DFT results

At the DFT (LDA) level, CaIn2Bi in C2/m, monoclinic shows an electronic density of states near the Fermi level (within about 0.4 eV) of 0.430 states/eV per atom.
According to DFT-r2SCAN, BaPtCu in P-6m2 has a resistivity–mean free path product in the basal plane of 15.08 10⁻¹⁶ Ω m² and a ρλ along the c-axis of 55.72 10⁻¹⁶ Ω m².
At the MGGAC level, L12 Co3Pt shows an electronic density of states near the Fermi level (within about 0.4 eV) of 0.792 states/eV per atom, a spin polarisation near the Fermi level of -68.93 % and a max. atomic spin moment m_s of 2.054 Bohr magnetons.
According to r2SCAN-L, Na2AlGaTe4 in I-42m, tetragonal has an E_f of -0.74 eV per atom.
According to PBEsol+SOC, MnRh2Al3 in P4/mmm, tetragonal ((001) plane strained biaxially by +0.75%) has a magnetic moment per atom of 0.36 μB per atom.
At the DFT-PBEsol level, Co5Al4Ge in P4/mmm shows a magnetic moment per atom of 0.12 μB per atom.
According to DFT-r2SCAN, ZnAl3 in I4/mmm, tetragonal has an orientation-averaged ρλ product of 5.515 10⁻¹⁶ Ω m², a resistivity–mean free path product in the basal plane of 5.420 10⁻¹⁶ Ω m², a ρλ along the c-axis of 5.715 10⁻¹⁶ Ω m², a Hill-averaged Poisson ratio of 0.331, a longitudinal wave speed c_L in a polycrystal of 5.913 km/s and a transverse acoustic velocity v_T in polycrystalline form of 2.974 km/s.
According to MS1, In2PAs in R3m (+3% biaxial strain in the (0001) plane) has a volume of 28.5 Å3/atom.
According to DFT-HSE06, Sc3Li2Zn in P4/mmm, tetragonal has a softest optical mode frequency at q = 0 (negative if unstable) of 79.78 cm^-1.
At the DFT-r2SCAN level, YCu3Si2 in Cmmm, orthorhombic shows a volume of 14.6 Å3/atom.
At the HSEsol level, LiLa2RuO6 in C2/m, monoclinic (remark: not the ground state; without LO-TO splitting) shows an ω_max(Γ) of 747 cm^-1.
At the DFT-r2SCAN level, TaSi in I41/amd shows an E_f of -0.17 eV per atom.